NbMoRu (space group P4/nmm) was studied in DFT-r2SCAN, where its average partial charge on niobium by Bader partitioning equals 1.01 e, its average partial charge on molybdenum by Bader partitioning equals -0.21 e and its average partial charge on ruthenium by Bader partitioning equals -0.80 e. Within r²SCAN+rVV10, NaScSn2F8 (space group P-1) is found to have a conduction-band density-of-states effective mass of 0.90 m0, an electron effective density of states (Nc) at room temperature of 2.1e+19 cm⁻³, an E$_{CB2}$ − E$_{CB1}$ of 0.60 eV, an effective mass (holes) of 3.1 m0, a m*$_{DOS}$,h of 4.6 m0 and a valence band effective density of states N$_{v}$ at room temperature of 2.5e+20 cm⁻³. Within DFT-r2SCAN, Au14InAl (space group Amm2) is found to have a plasma energy of 6.39 eV, a √⟨v_F²⟩ of 9.80 ×10⁵ m/s, a figure of merit ρ$_{0λ}$ of 12.5 ×10⁻¹⁶ Ω m², a ħω_p,min of 6.13 eV, a plasma frequency along the direction where it is highest of 6.77 eV and a ρ$_{0λ}$ along the best axis of 11.3 ×10⁻¹⁶ Ω m². WO2I2 (space group P4/mmm) was studied in r²SCAN+rVV10, where its imaginary part of the dielectric constant due to interband transitions at 3 eV equals 1.9 and its imaginary part of the dielectric constant due to interband transitions at 5 eV equals 5.2.